Calculations on a gain peak (mostly the antisymmetric deformation of CH3 bonded to N) in the infrared difference spectrum (after less before, reacting groups only, field normal to the surface, 20 cm-1 line width) of the step Zn-O-H* + Hf(NMe2)4 → Zn-O-Hf(NMe2)3* + HNMe2 (earlier: ZnMe2 binds at O-H and loses Me as CH4, then H2O replaces the grafted group's Me with OH, releasing CH4) on (101) surface of α-cristobalite SiO2 with 4.9 Q³ silanols/nm² (lateral cell size 1.6 nm²) with r2SCAN+rVV10 (remark: not checked against measurements; the product may have lower forms) yield a ΔI_IR gained per cell (equal-height single line) of 17 km/mol.